Computed values

r²SCAN+rVV10//rev-vdW-DF2 gives an adlayer of vtms on Al/Cu-terminated η2-CuAl(001) (axes b < c < a) (1.23 nm² cell, vtms: vinyltrimethylsilane, SiC5H12) (remark: not checked against measurements) a mean adsorption energy per adsorbate at 0.8 per nm² (negative values mean binding) of -1.67 eV, a mean adsorption energy per adsorbate at 1.6 per nm² (negative values mean binding) of -1.67 eV, a mean adsorption energy per adsorbate at 2.4 per nm² (negative values mean binding) of -1.56 eV and a mean adsorption energy per adsorbate at 3.2 per nm² (negative values mean binding) of -1.19 eV.

optB88-vdW//rev-vdW-DF2 gives Rh(100) slab with a CO adsorbate layer (surface cell area 1.16 nm²) a mean adsorption energy per adsorbate at 0.9 per nm² (negative values mean binding) of -2.06 eV, a mean adsorption energy per adsorbate at 3.4 per nm² (negative values mean binding) of -2.06 eV, a mean adsorption energy per adsorbate at 5.2 per nm² (negative values mean binding) of -2.06 eV, a mean adsorption energy per adsorbate at 6.9 per nm² (negative values mean binding) of -2.05 eV, a mean adsorption energy per adsorbate at 8.6 per nm² (negative values mean binding) of -2.00 eV and a mean adsorption energy per adsorbate at 10.3 per nm² (negative values mean binding) of -1.97 eV.

r²SCAN+rVV10//rev-vdW-DF2 predicts that Ir(100) slab with a CO adsorbate layer (surface cell area 1.19 nm²) (remark: a forced packing, past saturation) has a mean adsorption energy per adsorbate at 15.1 per nm² (negative values mean binding) of -1.82 eV and a mean adsorption energy per adsorbate at 16.8 per nm² (negative values mean binding) of -1.49 eV.

rev-vdW-DF2 gives an adsorbed layer of CO on Al-terminated Ni₂Al₃(101̄1) (surface cell area 1.21 nm²) (remark: not checked against measurements; a forced packing, past saturation) a mean adsorption energy per adsorbate at 13.2 per nm² (negative values mean binding) of -0.66 eV.

RPBE//rev-vdW-DF2 gives NO on Ti₅Si₃(0001) with mixed Si/Ti termination (surface cell area 1.44 nm²) (remark: not checked against measurements; the surface itself rearranges; at best metastable in rev-vdW-DF2; the program warned about an electronic state) a mean adsorption energy per adsorbate at 8.3 per nm² (negative values mean binding) of -1.94 eV.